Sr₂AgLiBr₆ (R3, rhombohedral) was studied in HSE06, where its theoretical band gap equals 4.48 eV.
Within r²SCAN+rVV10, C₆H₁₅AgF₆N₃P (P1̄, triclinic) is found to have a theoretical band gap of 4.02 eV.
Within HSE06, YBiSe (P4/nmm) is found to have a theoretical band gap of 0.00 eV.
When V6O13 (phase not stated) is measured, the band gap is 0.12 eV (100 K, insulating phase, approximate, angle-integrated photoemission gap, soft X-ray photoemission). V₆O₁₃ (hexavanadium tridecaoxide) (Fmmm, orthorhombic) was studied in HSE06, where its theoretical band gap equals 0.00 eV.
K₂NaO₈ (P1̄, triclinic) was studied in HSE06, where its theoretical band gap equals 0.63 eV.
Sn₄Mn₆ScGe₂ (P6/mmm, hexagonal) was studied in r2SCAN, where its theoretical band gap equals 0.00 eV.
Within HSE06, CoCsF₆ (C2/m, monoclinic) is found to have a theoretical band gap of 3.07 eV.
Within r2SCAN, LiNbO3-type ZnPbO₃ is found to have a theoretical band gap of 0.22 eV.
HgCe₂Rb₃S₆ (C2/m, monoclinic) was studied in r²SCAN+rVV10, where its theoretical band gap equals 0.00 eV.
Within GW (G₀W₀@HSE06), V₂CrS₄ (C2/m, monoclinic) is found to have a theoretical band gap of 0.99 eV.
MnKP₃O₉ (R3, rhombohedral) was studied in HSE06, where its theoretical band gap equals 5.30 eV.
Within HSE06, Rb₄IO₅ (I4, tetragonal) is found to have a theoretical band gap of 1.74 eV.
Within HSE06, PbN₂H₆F₂ (C2/m, monoclinic) is found to have a theoretical band gap of 4.32 eV.
CuMn₂O₄ (copper manganite) (Imma, orthorhombic) was studied in HSE06, where its theoretical band gap equals 1.53 eV.
NaSr2ReN4 (P21/m) was studied in HSE06, where its theoretical band gap equals 3.18 eV.
UK₃Rb₂S₆ (C2/m, monoclinic) was studied in HSE06, where its theoretical band gap equals 0.14 eV.
P2N7H12Cl (P-1) was studied in HSE06, where its theoretical band gap equals 6.36 eV.
Within HSE06, MgCa₂S₃ (P3̄m1, trigonal) is found to have a theoretical band gap of 3.57 eV.
C9H14Br4 (P-1) was studied in HSE06, where its theoretical band gap equals 4.64 eV.
Within HSE06, Na2HfTe3O12 (R-3m) is found to have a theoretical band gap of 3.47 eV.
Within HSE06, SnCr₂KO₈ (P1, triclinic) is found to have a theoretical band gap of 1.85 eV.
Within HSE06, Y₂Te₃ (diyttrium tritelluride) (P1̄, triclinic) is found to have a theoretical band gap of 1.38 eV.
Within HSE06, Li₂NaAsS₄ (Pmn2₁, orthorhombic) is found to have a theoretical band gap of 3.36 eV.
Pu₃PbK₃Se₈ (R3̄m, rhombohedral) was studied in HSE06, where its theoretical band gap equals 0.18 eV.